Crystal & Space group & Functional & Result \\
\hline
GaNb$_3$C$_2$ & P6$_3$/mmc, #194 & r²SCAN & unscreened plasma energy of the conduction electrons 2.53 eV; minimum Drude plasma frequency over polarization directions 1.99 eV; Q$_{LSP}$ (−ε′/ε″) at 633 nm 0.03; opaque-surface solar absorptance α$_{sol}$ 42 %; visible light transmittance of a 10 nm film 15 %; average interband ε₂ between 800 and 2500 nm 34 \\
Pt$_4$ZrScSi$_2$ & Amm2, #38 & r²SCAN & unscreened plasma energy of the conduction electrons 3.30 eV; minimum Drude plasma frequency over polarization directions 2.30 eV; lowest plasmon energy ħω_pl 18.24 eV; opaque-surface solar absorptance α$_{sol}$ 50 %; visible light transmittance of a 10 nm film 18 %; spectral width of the hyperbolic regime 0.00 eV \\
GaSc$_6$S$_4$ & Cmcm, #63 & r²SCAN & unscreened plasma energy of the conduction electrons 2.37 eV; minimum Drude plasma frequency over polarization directions 1.88 eV; lowest plasmon energy ħω_pl 18.25 eV; Q$_{LSP}$ (−ε′/ε″) at 633 nm 0.38; opaque-surface solar absorptance α$_{sol}$ 45 %; visible light transmittance of a 10 nm film 44 % \\
Ru$_3$Ba$_2$B$_5$ & C2, #5 & r²SCAN & unscreened plasma energy of the conduction electrons 2.52 eV; minimum Drude plasma frequency over polarization directions 1.77 eV; lowest plasmon energy ħω_pl 12.24 eV; opaque-surface solar absorptance α$_{sol}$ 54 %; visible light transmittance of a 10 nm film 30 %; spectral width of the hyperbolic regime 0.00 eV \\